formula & space group & case & experimental value & method & remark & result \\
\hline
ordered Zr$_{0.5}$Ti$_{0.5}$CoCuIn & P$\bar{4}$m2 & ε$_{biax}$ = -1.6% in the (110) plane & - & HSE & - & DOS within ~0.2 eV of E$_{F}$ 0.708 states/eV per atom; elastic strain energy 2.878 meV per atom; average of the two in-plane principal stresses (tension taken as positive) -1.779 GPa \\
MgWPd6 & P4/mmm & - & - & GGA-PBEsol & doubtful & resistivity ρ at 300 K 38.2 μΩ-cm \\
CdAg$_{2}$GeSe$_{4}$ & I$\bar{4}$ & - & - & GGA-PBEsol & - & compression modulus 56 GPa \\
AgZr3 & I4/mmm & - & - & GGA-PBEsol & doubtful & polarization-averaged intraband plasma energy 3.857 eV; basal-plane Drude plasma energy ħω_p 3.878 eV; Drude plasma energy ħω_p along the c axis 3.814 eV \\
ordered Ba$_{0.5}$Sr$_{0.5}$Al$_{2}$O$_{4}$ & P$\bar{3}$1m & - & - & DFT-LDA & - & V/N 13.1 Å³ per atom \\
wurtzite gallium(III) nitride & P6$_{3}$mc & under biaxial strain of +2% in the (10$\bar{1}$0) plane, other dimensions fixed & unstrained GaN (P63mc): band gap = 3.3 eV (298 K) & HSE & - & theoretical minimum direct band gap 2.800 eV \\
Tl$_{3}$SCl & C2/m & - & - & rVV10 & without LO-TO splitting & top zone-centre optical mode 189 1/cm \\
CdNi$_{4}$Yb & F$\bar{4}$3m & ε$_{biax}$ = -2% in the (111) plane & - & HSE & - & theoretical VBM–CBM gap 0.00 eV \\